Computed values

compound, case, method, remark, result
bare Cu(100), "C atom (in C5H5; bonded to H and 2 C, and to Cu of the surface; one of 4 alike) of reacted MgCp2 (split into C5H5Mg (on Cu) and C5H5 (on Cu)), coverage 0.99 per nm²", r²SCAN ΔSCF on r²SCAN+rVV10 geometries, "its lab check passed, but had no case like this; other products may be lower", "C 1s core-level binding energy (CLBE, Fermi-level reference, aligned to one measured peak) 284.15 eV"
amorphous SiO2 with 2.1 OSiMe3 and 2.1 OH per nm², "surface C atom (bonded to 3 H, and to C of the adsorbate; 0.2 Å below the adsorbate-free surface's top heavy atom) beside reacted 2,2,6,6-tetramethyl-3,5-heptanedione (enol) (turned into C12H23O2 (with CH3 from the slab, on Si)), coverage 0.69 per nm²", r²SCAN ΔSCF on r²SCAN+rVV10 geometries, "its lab check passed, but had no case like this; one small patch, and a learned potential made the glass; the surface is metastable, as it has a lower form; other products may be lower", BE(C 1s) relative to E_vac of the surface prior to adsorption (single-line experimental calibration) 289.00 eV
"hydroxylated m-HfO2(-111) with 2.3 terminal OH, 2.3 bridging OH and 2.3 H2O per nm²", "C atom (in C5H7O2; bonded to H and 2 C) of reacted acetylacetone (enol) (split into C5H7O2 (on Hf) and H (on O)), at a coverage of 0.76/nm²", PBEsol ΔSCF on r²SCAN+rVV10 geometries, "its lab check passed, but had no case like this; other products may be lower", BE(C 1s) relative to E_vac of the surface prior to adsorption (single-line experimental calibration) 289.09 eV
"hydroxylated α-Al2O3(0001), with 15.3 bridging OH per nm²", "C atom (in C6H14O3V; bonded to 3 H and C; one of 4 alike) of the adsorbed product of the step O-H* + VO(OiPr)3 → O-VO(OiPr)2* + iPrOH, coverage 0.73 per nm²", PBEsol ΔSCF on r²SCAN+rVV10 geometries, "its lab check passed, but had no case like this; the product may have lower forms", BE(C 1s) relative to E_vac of the surface prior to adsorption (single-line experimental calibration) 289.70 eV
"ZrO2(-111) (monoclinic, clean surface)", "C atom (bonded to 3 H and C; one of 3 alike) of intact adsorbed dicobalt hexacarbonyl tert-butylacetylene, at a coverage of 0.75/nm²", r²SCAN ΔSCF on r²SCAN+rVV10 geometries, "its lab check passed, but had no case like this; at best metastable, as a reacted form is lower", BE(C 1s) relative to E_vac of the surface prior to adsorption (single-line experimental calibration) 289.35 eV
"p(2×1)-O/Mo(110) (0.5 ML, threefold hollow)", "C atom (in C4H10O3P; bonded to 2 H and 2 C; one of 2 alike) of reacted BuPO3H2 (split into C4H10O3P (on Mo) and H (on O)), at a coverage of 0.55/nm²", RPBE ΔSCF on r²SCAN+rVV10 geometries, "its lab check passed, but had no case like this; other products may be lower", "C 1s core-level binding energy (CLBE, Fermi-level reference, aligned to one measured peak) 285.25 eV"
"(0001) face of hexagonal-phase La2O3 after hydroxylation, with OH at an areal density of 10.0 nm⁻²", "C atom (in C7H11NZr; bonded to 3 H and N; one of 2 alike) of the adsorbed product of the step O-H* + O-Zr(C5H5)(NMe2)2* → (O)2Zr(C5H5)(NMe2)* + HNMe2 (earlier: ZrCp(NMe2)3 binds at O-H and loses NMe2 as HNMe2), at a coverage of 0.83/nm²", PBEsol ΔSCF on r²SCAN+rVV10 geometries, "its lab check passed, but had no case like this; one of several forms of this termination; the surface is metastable, as it has a lower form; the product may have lower forms; a little less sure, as it converged slowly", BE(C 1s) relative to E_vac of the surface prior to adsorption (single-line experimental calibration) 288.94 eV
bare (10-10) face of beta-Si3N4, "C atom (bonded to 2 H, C and S) of intact adsorbed EtSH, at a coverage of 0.76/nm²", PBEsol ΔSCF on r²SCAN+rVV10 geometries, "its lab check passed, but had no case like this; less sure, as electrons probably drifted into a level that the hole pulls down", BE(C 1s) relative to E_vac of the surface prior to adsorption (single-line experimental calibration) 292.12 eV
adsorbate-free Ir (111) facet, "C atom (bonded to O and 2 C, and to Ir of the surface; C-O 1.44 Å, C-C 1.50 to 1.51 Å, C-surface Ir 2.18 Å; one of 2 alike) of intact adsorbed Ir(acac)3, at a coverage of 0.63/nm²", PBEsol ΔSCF on r²SCAN+rVV10 geometries, "its lab check passed, but had no case like this", "C 1s core-level binding energy (CLBE, Fermi-level reference, aligned to one measured peak) 285.32 eV"
bare β-Ga2O3(010), "C atom (in C4H10Ga; bonded to 3 H and C; 2.4 Å above the adsorbate-free surface's top heavy atom) of reacted GaEt3 (split into C4H10Ga (on O) and C2H5 (on Ga)), coverage 0.73 per nm²", PBEsol ΔSCF on r²SCAN+rVV10 geometries, "its lab check passed, but had no case like this; the surface is metastable, as it has a lower form; other products may be lower", BE(C 1s) relative to E_vac of the surface prior to adsorption (single-line experimental calibration) 290.08 eV